Simulation summary

Compound, Case, Theory, Remark, net Nb deposition per ALD cycle at 100 °C [atoms/nm²], net Si deposition per ALD cycle at 100 °C [atoms/nm²]
"thermal ALD of NbSi2 on Si-terminated NbSi2(10-12) from NbCl5, then Si2H6", "doses: 10 Pa for 2 s then 100 Pa for 10 s, with 5 s purges", a mean-field microkinetic model on RPBE//rev-vdW-DF2 (worse than guessing on published processes), "this model missed its lab check; some by-products' volatility is assumed; saturation is unsure, as dense layers rebuild the surface; no growth of NbSi2; that may be false, as this functional puts deposition too far uphill", 0.00, 0.00